DFT results

[r2SCAN+rVV10] Te(101̄0) with a V₂C(110) overlayer: shortest distance across = 2.57 Å, interface dipole = -1.01 eV
[r2SCAN+rVV10] Zr(0001) coating on Ca-terminated CaZrO₃(010) (remark: this method failed its lab check): work of separation = 1.77 J/m², work of adhesion (at most twice the metal's surface energy) = 1.77 J/m², contact angle = 95 degrees
[r2SCAN+rVV10] Pnnm Ti2Se(100) on Fm-3m KI(100) (remark: this method failed a lab check: work of separation): work of separation = 0.52 J/m²
[r2SCAN+rVV10] SrAl₄O₇(100) with a NbAu₂(101̄0) overlayer (remark: this method failed a lab check: work of separation): work of separation = 2.13 J/m²
[r2SCAN+rVV10] monoclinic HfO₂(111̄) with a TiSe(101̄0) overlayer: shortest distance across = 2.07 Å, interface dipole = 0.84 eV
[r2SCAN+rVV10 with HSE06 band edges] Rh(111) coating on MgSiN₂(010): electron barrier = 3.15 eV
[r2SCAN+rVV10 with HSE06 band edges] YTaO₄(111̄)/hexagonal CdS(112̄0) heterostructure: valence offset (film less substrate) = -1.71 eV, conduction offset (film less substrate) = 1.73 eV
[r2SCAN] K/InAlAs₂(110) metal-semiconductor junction: interface energy = -0.27 J/m²